formula & space group & case & experimental value & method & remark & result \\
\hline
InRhO$_3$ perovskite & - & - & - & DFT (r2SCAN) & - & theoretical smallest direct gap 0.924 eV \\
BaRhIrSn$_2$ & No. 129 & $\mathrm{Ir_{Rh}}^{0}$ center, cell size N$_{atoms}$ = 30 & - & MS-PBEl & - & density of states within about 0.4 eV of the Fermi level 0.650 states/eV per atom \\
Sn2PtS6 & - & sheet & - & hybrid DFT (HSE06) & - & electron affinity 4.56 eV \\
Sr$_2$PtPd$_3$Si$_4$ & No. 21 & $\mathrm{V_{Pd}}^{0}$ center (4-fold site), cell size N$_{atoms}$ = 30 & - & hybrid DFT (HSE06) & - & density of states within about 0.4 eV of the Fermi level 0.376 states/eV per atom \\
RhPt$_3$ & No. 139 & $\mathrm{Ir_{Rh}}$ center, 1 out of 8 & - & mBEEF & - & density of states within about 0.4 eV of the Fermi level 1.508 states/eV per atom \\
AgCu$_5$Sn$_2$ & No. 25 & - & - & BEEF-vdW & - & density of states within about 0.4 eV of the Fermi level 0.267 states/eV per atom \\
GaAlSTe2 & Cc & - & - & DFT-PBEsol & - & formation energy -0.49 eV/atom \\
YSc$_3$C$_2$S$_2$ & No. 156 & - & - & DFT-PBEsol & - & density of states within about 0.4 eV of the Fermi level 0.119 states/eV per atom \\
Y$_2$Pt$_2$Bi & No. 127 & $\mathrm{Lu_{Y}}$ center, 1 out of 12 & - & DFT (r2SCAN) & - & lattice constant a 7.948 Å; lattice constant c 3.588 Å; mean distance from the doped site to its 6 nearest neighbours 2.904 Å; change in volume per atom -0.408 % \\
Y$_8$Nb$_4$Ir$_{16}$GaSi$_{11}$ & No. 44 & - & - & hybrid DFT (HSE06) & - & density of states within about 0.4 eV of the Fermi level 0.419 states/eV per atom \\
lanthanum monogermanide (LaGe) & No. 63 & - & LaGe (Pnma): band gap 0 eV (metallic, no gap) & DFT-PBEsol & - & theoretical band gap 0.00 eV \\
Cs2ThBr5I & I4mm & neutral H interstitial, 36-atom cell & - & hybrid DFT (HSE06) & - & largest shift of a host atom 0.234 Å \\
(110) Y$_5$Au$_4$Al surface & No. 123 & 7.5 Å thick film & - & DFT-PBEsol & - & surface energy 1.15 J/m2 \\
Pt$_9$Sn$_2$Bi & No. 123 & $\mathrm{C_{i}}^{0}$ center, cell size N$_{atoms}$ = 24 & - & DFT (r2SCAN) & - & density of states within about 0.4 eV of the Fermi level 0.477 states/eV per atom \\
Pb$_2$Ta$_{15}$O$_{32}$ & No. 148 & - & - & DFT (r2SCAN) & doubtful: the cell is unstable against strain in DFT & elastic constant C44 8.31 GPa; Poisson's ratio (Hill average) 0.380 \\
Ru2IrNiAl4 & Pmm2 & - & - & PET-OMat-S (machine-learned potential) & - & volume 13.2 Å³/atom \\
CuBiO2 & C2/m & - & - & r²SCAN+D3(BJ) & - & electron effective mass 0.37 m_e \\
RbTlS5 & Cm & Cl substituting for S (site 3 of 3), 1 in 20 & - & DFT-PBEsol & - & substitution energy 0.21 eV \\
HfVS$_4$ & No. 164 & $\mathrm{Lu_{Hf}}$ center, 1 out of 6 & - & DFT (r2SCAN) & doubtful: it includes the strain energy of another functional's geometry & substitution energy 0.82 eV \\
alpha-ditantalum carbide & No. 164 & - & - & hybrid DFT (HSE06) & - & density of states within about 0.4 eV of the Fermi level 0.207 states/eV per atom \\
CsNiC$_2$N$_2$Cl & No. 139 & $\mathrm{Au_{Ni}}$ center (next to 4 C), 1 out of 4 & - & WC & - & largest spin moment on one atom 1.451 μB \\
magnesium disulfate (MgS$_2$O$_7$) & No. 2 & $\mathrm{Se_{S}}$ center (4-fold site), 1 out of 8 & - & evGW0@PBEsol & - & theoretical widest gap near the Fermi level 9.025 eV; theoretical gap between filled and empty levels 9.025 eV \\
gamma-molybdenum monocarbide & No. 187 & $\mathrm{B_{C}}$ center, 1 out of 18 & - & DFT-PBEsol & - & density of states within about 0.4 eV of the Fermi level 0.269 states/eV per atom \\
CaPdZnGa & No. 160 & - & - & DFT (r2SCAN) & - & lattice constant a 4.350 Å; lattice constant c 15.19 Å; density 5.635 g/cm³; mean distance to the nearest neighbour 2.652 Å; shortest distance between two atoms 2.515 Å \\
Au$_3$TaS$_4$ & No. 215 & - & - & DFT-PBEsol & doubtful & static dielectric constant 8.0 \\
Na$_4$Zn$_2$TiSnS$_2$Se$_6$ & No. 8 & - & - & MACE-MPA-0+D3(BJ) (machine-learned potential) & - & shear modulus (Hill average) 10.35 GPa; Young's modulus (Hill average) 28.12 GPa; highest zone-centre vibration of the computed cell 386.9 cm⁻¹; energy of mixing from Na2ZnSnSSe3 and Na2ZnTiSSe3 in the Cm structure -1.691 meV/atom; Poisson's ratio (Hill average) 0.358; longitudinal speed of sound in a polycrystal 3.426 km/s \\
Ag$_3$Al$_5$ & No. 115 & $\mathrm{Pd_{Ag}}$ center (next to 4 Ag and 8 Al), 1 out of 12 & - & hybrid DFT (HSE06) & - & substitution energy -1.73 eV \\
CsKZnSn & No. 11 & $\mathrm{Sn_{Zn}}^{0}$ center, pure-element reservoirs, 32-atom supercell & - & PET-OMat-S+D3(BJ) (machine-learned potential) & - & formation energy 0.20 eV \\
(11$\bar{2}$0) Ca$_2$H$_3$Br surface & No. 164 & 11.6 Å thick film & - & hybrid DFT (HSE06) & - & surface energy 0.49 J/m2 \\
Sc$_2$CuAl & No. 123 & $\mathrm{V_{Cu}}^{0}$ center, cell size N$_{atoms}$ = 32 & - & vdW-DF3-opt1 & - & density of states within about 0.4 eV of the Fermi level 0.789 states/eV per atom \\
ThZrTiO6 & Cm & neutral Th vacancy, 36-atom cell & - & hybrid DFT (HSE06) & - & mean outward shift of the defect site's first shell of neighbours 0.243 Å; largest shift of a host atom 0.407 Å \\
6R-CaSi2 & R-3m & - & - & OFR2 & - & density of states within about 0.4 eV of the Fermi level 0.166 states/eV per atom \\